When the recoil ejection of F from the surface of amorphous InGaZnO₄ slab, bare before O was replaced by 2 F at 0.9 per nm² (kick along the outward normal to the F atom, which has 1 F-In and 1 F-Ga bonds to the surface and is outermost, 1.16 nm² cell at 0 K, one trajectory after a recoil of 6.613 eV) is calculated with r2SCAN molecular dynamics (remark: a learned potential made the glass), the highest force resisting the escape of F from the surface is 3.08 eV/Å, the vertical distance risen by F at the point of strongest force is 0.80 angstrom, the polar emission angle as the F comes clear of the surface is 18 degrees, the lateral KE of the ejected F as it comes clear is 0.12 eV, the E_k(slab) when the F gets clear of the surface is 0.36 eV and the largest displacement of any substrate atom when the fluorine atom breaks free of the surface is 0.31 angstrom.